DFT results

With MS-B86bl, we obtain for Ga3B5N6As2 in Pmm2, orthorhombic a density of states within about 0.4 eV of the Fermi energy of 0.213 states/eV per atom.